HISS gives the neutral P vacancy (4-fold site) in orthorhombic AlBP$_2$ in Pmn2$_1$ (32-site supercell) a computed energy of the lowest unoccupied state relative to the highest occupied state of 0.748 eV, a net μ$_{spin}$ per cell of 1 μB and a maximum local spin moment of 0.316 μB.

PBEsol gives RbK2Bi in P-6m2, No. 187 a computed energy of the lowest unoccupied state relative to the highest occupied state of 0.000 eV.

PBEsol predicts that Pb substituting for Bi in Fr2AgBiI6 in Fm-3m (1 in 4) has a computed energy of the lowest unoccupied state relative to the highest occupied state of 0.000 eV.

r2SCAN+D3(BJ)-ATM predicts that a Rh atom occupying a Cu lattice site in chalcopyrite CuInTe$_2$ (substitution level 1/8) has a computed energy of the lowest unoccupied state relative to the highest occupied state of 0.000 eV.